Computed values

compound	space group	functional	remark	formation energy per atom [eV atom⁻¹]
V₂Re₂Se₅Te₃	P3m1, no. 156	r²SCAN+D3(BJ)	doubtful: it includes the strain energy of another functional's geometry	-0.36
Au₄Ge	I4̄2m, no. 121	r2SCAN	-	0.08
TaPt₂Pd	Pmmn, no. 59	r2SCAN	-	-0.72
CaIn₂As	P4/mmm, no. 123	AM05	doubtful: it includes the strain energy of another functional's geometry	-0.43